Simulation summary

trigonal PbSiC<sub>2</sub> (P3m1), (11-20) surface, 3.4 Å film by HSE => computed minimum direct band gap 1.411 eV